First-principles data

compound & symmetry & functional & density [g/cm³] & energy above competing phases [meV/atom] & cohesive energy [eV/atom] & states at Fermi level [per eV per atom] \\
\hline
In7Se2S6 & Fm-3m & r²SCAN & 5.40 & 115 & 3.24 & 0.32 \\